Computed values

MgFeGeO4 [Imma]; r²SCAN+U; rate of change of the band gap with pressure: 17.9 meV/GPa; calculated slope of Eg versus the natural logarithm of volume: -3.24 eV; calculated logarithmic volume derivative of the minimum direct bandgap: -3.24 eV; volume scaling exponent of the magnetic moment: 0.09; bulk modulus B: 181 GPa
Sr2MgIrO6 [Fm-3m]; DFT (r2SCAN); rate of change of the band gap with pressure: -12.8 meV/GPa; calculated slope of Eg versus the natural logarithm of volume: 1.80 eV; calculated logarithmic volume derivative of the minimum direct bandgap: 1.39 eV; volume scaling exponent of the magnetic moment: 0.23; bulk modulus B: 141 GPa
Sr5Ta4O15 [P-3m1]; DFT (r2SCAN); rate of change of the band gap with pressure: -8.8 meV/GPa; calculated slope of Eg versus the natural logarithm of volume: 1.20 eV; calculated logarithmic volume derivative of the minimum direct bandgap: 1.52 eV; bulk modulus B: 136 GPa
Sr2CrWO6 [P21/c]; r²SCAN+U; rate of change of the band gap with pressure: -17.6 meV/GPa; calculated slope of Eg versus the natural logarithm of volume: 3.17 eV; volume scaling exponent of the magnetic moment: 0.37; bulk modulus B: 180 GPa
C8H4CuN2O4 [Pnma]; r²SCAN+rVV10; rate of change of the band gap with pressure: 28.0 meV/GPa; calculated slope of Eg versus the natural logarithm of volume: -0.87 eV; calculated logarithmic volume derivative of the minimum direct bandgap: -1.14 eV; volume scaling exponent of the magnetic moment: 0.07; bulk modulus B: 30.9 GPa
anticotunnite Li2S; DFT (r2SCAN); rate of change of the band gap with pressure: -42.8 meV/GPa; calculated slope of Eg versus the natural logarithm of volume: 1.79 eV; bulk modulus B: 41.7 GPa [lab value: bulk modulus 137 GPa (anti-PbCl2 type)]
CuFe2Rh3S8 [R3m]; DFT (r2SCAN); rate of change of the band gap with pressure: -4.8 meV/GPa; calculated slope of Eg versus the natural logarithm of volume: 0.51 eV; calculated logarithmic volume derivative of the minimum direct bandgap: 1.13 eV; volume scaling exponent of the magnetic moment: 0.55; bulk modulus B: 105 GPa
C9H9ClO3 [P2_1]; r²SCAN+rVV10; rate of change of the band gap with pressure: -152 meV/GPa; calculated slope of Eg versus the natural logarithm of volume: 1.74 eV; calculated logarithmic volume derivative of the minimum direct bandgap: 1.50 eV; bulk modulus B: 11.5 GPa
Mn(CO3)2 [P2_1/c]; r²SCAN+U; rate of change of the band gap with pressure: 36.9 meV/GPa; calculated slope of Eg versus the natural logarithm of volume: -1.47 eV; calculated logarithmic volume derivative of the minimum direct bandgap: -1.56 eV; volume scaling exponent of the magnetic moment: 0.26; bulk modulus B: 39.9 GPa
CuSn2TeS3 [R-3m]; r²SCAN+rVV10; rate of change of the band gap with pressure: -142 meV/GPa; calculated slope of Eg versus the natural logarithm of volume: 6.08 eV; calculated logarithmic volume derivative of the minimum direct bandgap: 3.52 eV; bulk modulus B: 42.8 GPa
Ba3Cu2O4Cl2 [Pmma]; DFT (r2SCAN); rate of change of the band gap with pressure: -12.5 meV/GPa; calculated slope of Eg versus the natural logarithm of volume: 0.73 eV; calculated logarithmic volume derivative of the minimum direct bandgap: 0.66 eV; volume scaling exponent of the magnetic moment: 0.05; bulk modulus B: 58.6 GPa
MgMoO4·H2O [P-1]; DFT (r2SCAN); rate of change of the band gap with pressure: 3.1 meV/GPa; calculated slope of Eg versus the natural logarithm of volume: -0.16 eV; bulk modulus B: 50.8 GPa
LuNbO4 [C2/m]; DFT (r2SCAN); rate of change of the band gap with pressure: 0.5 meV/GPa; calculated slope of Eg versus the natural logarithm of volume: -0.08 eV; calculated logarithmic volume derivative of the minimum direct bandgap: 1.14 eV; bulk modulus B: 155 GPa
GaCrF4 [C2/c]; r²SCAN+U; rate of change of the band gap with pressure: -120 meV/GPa; calculated slope of Eg versus the natural logarithm of volume: 4.74 eV; calculated logarithmic volume derivative of the minimum direct bandgap: 4.74 eV; volume scaling exponent of the magnetic moment: 0.02; bulk modulus B: 39.3 GPa
Sc11Sb3O24 [P1]; DFT (r2SCAN); rate of change of the band gap with pressure: 21.2 meV/GPa; calculated slope of Eg versus the natural logarithm of volume: -3.89 eV; calculated logarithmic volume derivative of the minimum direct bandgap: -3.89 eV; bulk modulus B: 184 GPa
Na8Cu5O10 [Cm]; DFT (r2SCAN); rate of change of the band gap with pressure: -0.3 meV/GPa; calculated slope of Eg versus the natural logarithm of volume: 0.02 eV; calculated logarithmic volume derivative of the minimum direct bandgap: 0.06 eV; volume scaling exponent of the magnetic moment: 0.07; bulk modulus B: 63.1 GPa